DFT results

1. monoclinic ordered Sn0.3Ge0.1Si0.6 (Cm), Ge_{Si}⁰ defect (site 1 of 6), 30-atom cell: SCAN+rVV10 calculated gap between filled and empty levels 0.075 eV
2. rhombohedral RhCo3Te4Br4 (R3m): HLE17 electron effective mass 0.95 electron masses
3. orthorhombic SnTa5 (Cmmm): PET-OMat-S (machine-learned potential) shear modulus (Hill average) 61.15 GPa, Young's modulus (Hill average) 164.2 GPa, Poisson's ratio (Hill average) 0.343, longitudinal speed of sound in a polycrystal 4.110 km/s, transverse speed of sound in a polycrystal 2.010 km/s, elastic Debye temperature 253.2 K
4. orthorhombic Zn2Au2Pd3Ni (Fmmm): DFT (PBEsol) (remark: doubtful: the cell and its end members may not have kept one structure) energy of mixing from Ni2AuZn and Pd2AuZn in the P4/mmm structure 17.88 meV/atom
5. tetragonal AlGa2NP2(100) surface (I-4m2), 5.5 Å film: DFT (PBEsol) ionization energy 5.09 eV
6. Li2PdSb (F-43m), neutral Li vacancy (next to 4 Li and 4 Sb), 32-atom cell: r2SCAN meta-GGA mean outward shift of the defect site's first shell of neighbours -0.136 Å, largest shift of a host atom 0.215 Å
7. tetragonal AuPdV(110) surface (I4mm), 13.6 Å film: r²SCAN+D3(BJ) work function 4.37 eV
8. hexagonal Rh6ScAs4 (P-6m2): HISS density of states within about 0.4 eV of the Fermi level 0.387 states/eV per atom
9. triclinic Ge10Si5C (P1), V_{Ge}⁰ defect (site 4 of 10), 32-atom cell, from the pure elements: r²SCAN+SOC (remark: doubtful: it includes the strain energy of another functional's geometry) formation energy 2.20 eV
10. awaruite (FeNi3), (311) facet, 6.3 Å film: DFT-LDA work function 4.59 eV
11. Sb5Se8 (F-43m): r2SCAN meta-GGA lattice constant a 11.83 Å, density 4.977 g/cm³, mean distance to the nearest neighbour 2.698 Å, shortest distance between two atoms 2.603 Å
12. tetragonal Pd9Y2Te (P4/mmm), Bi_{Y} defect, 1 in 4: r2SCAN meta-GGA density of states within about 0.4 eV of the Fermi level 0.460 states/eV per atom